DFT results

Sr2GdO4 [Pbam], (010) surface, ending in O over Sr; r²SCAN; WF: 4.27 eV
(110) B20 manganese silicide surface [P213, cubic], terminated by Si over MnSi; r²SCAN; WF: 4.93 eV
(02-21) Sr3CaRhO6 surface [R-3c, rhombohedral], terminated by O (out of SrCaO2) over Sr; r²SCAN; WF: 3.17 eV
TiW [Pmmn], (011) surface, ending in TiW over TiW; r²SCAN; WF: 3.92 eV
Ti10Si7 [P-31m], (0001) surface, ending in half a plane of Ti2Si over 3 Si; r²SCAN; WF: 3.95 eV
(101) ZrRh4Zn2Ga surface [P4/mmm, tetragonal], terminated by half a plane of Zn over Rh; r²SCAN; WF: 4.34 eV
(100) CoPt3 surface [Pm-3m, cubic], terminated by CoPt over 2 Pt; r²SCAN; WF: 5.12 eV
(001) La6SiP2Se3 surface [C2/m, monoclinic], terminated by half a plane of Si over La; r²SCAN+rVV10; WF: 3.32 eV
(21-31) Ca3TaO6 surface [R-3, rhombohedral], terminated by 2 O over Ta; r²SCAN; WF: 6.84 eV
Ca5AuZn2 [I4/mcm], (101) surface, ending in half a plane of Ca over Ca and Zn; r²SCAN; WF: 2.76 eV
Ca4Ag3Sn [R-3m], (0001) surface, ending in Ca over Sn; r²SCAN; WF: 2.23 eV
(101) NdCo2B2 surface [I4/mmm, tetragonal], terminated by B over Co; r²SCAN; WF: 4.64 eV